Calculated properties

DFT-r2SCAN predicts that CaInGa (space group P63mc, #186) has an atomic volume of 24.0 Å³ per atom.

r²SCAN+U predicts that Bi2NiSnO6 (space group P21/c) has an atomic volume of 12.7 Å³ per atom.

DFT-r2SCAN predicts that V6NiPt (space group Pm-3, #200) has an atomic volume of 13.2 Å³ per atom.

DFT-r2SCAN predicts that Zr3Au2In (space group P4/mmm, #123) has an atomic volume of 20.3 Å³ per atom.